First-principles data

S3V (P1) by r2SCAN → formation energy per atom -0.76 eV atom⁻¹
Au8K6Mg (Immm) by r²SCAN+rVV10 → volume 26.8 Å³ per atom
(01-12) ordered Sr0.5Ca0.5MnBiH surface (P3m1) by r2SCAN (remark: may be polar) → E_surf 0.68 J m⁻²
sulvanite-type copper vanadium telluride by r2SCAN → shear modulus of elasticity 21 GPa, modulus of elasticity in tension 52 GPa